DFT results

We ran PBE+U on Ba3CoVO7 (space group Aea2) and found that its formation energy is -2.60 eV per atom.
We ran DFT (PBEsol) on Hg6S5Se (space group P3m1) and found that its elastic constant C44 is 12.90 GPa, its Poisson's ratio (Hill average) is 0.379, its longitudinal speed of sound in a polycrystal is 3.189 km/s, its transverse speed of sound in a polycrystal is 1.409 km/s and its elastic Debye temperature is 159.9 K.
When Nb2WCN2 (space group Imm2) is calculated with SevenNet-l3i5 (machine-learned potential), the highest zone-centre vibration of the computed cell is 626.8 cm⁻¹ and the energy relative to the Amm2 order is 2.353 meV/atom.
When WReSe4 (space group P-6m2) is calculated with HSEsol, the calculated band gap is 0.00 eV.